Sc5Ag4Al (P4/mmm, #123), neutral missing Al atom, periodic cell with 40 atoms by r2SCAN -> D(E) averaged from about 0.4 eV below to about 0.4 eV above EF 0.828 states/eV per atom
Rb2PuCl6 (P-3m1, #164) by mBEEF -> max. atomic spin moment ms 4.204 Bohr magnetons